Computed values

formula; symmetry; system; method; remark; result
baddeleyite-type HfO2; -; pair made of a Zr-on-Hf substitution and N at an interstitial site, charge +2, spin 1/2, about C1 symmetry, nucleus: O with 3 Hf at 2.08 to 2.26 Å and 1 Zr at 2.20 Å, 2.42 Å from the atom with the most spin; r²SCAN on HSE06 geometries; in a test radical the isotropic part was over 25% off the all-electron value; "¹⁷O isotropic hyperfine coupling constant -13.5 MHz; ¹⁷O anisotropic hfi parameter (A∥ − a)/2 -3.83 MHz"
Ga3AlP4; P-43m; interstitial N, an ordered alloy; r2SCAN; -; "Q_Bader(N), q = +2 -1.89 e; Q_Bader(N), q = 0 -2.07 e; Q_Bader(N), q = -1 -2.01 e"